First-principles data

compound, symmetry, system, functional, result
BiSbO4, "Cmmm, No. 65", using the BiVO4 cell parameters, r2SCAN, effective mass of electrons 0.58 m_e
Ge2ZrSiO6, Pmm2, at 3 GPa, PBEsol, calculated Eg (direct) 2.196 eV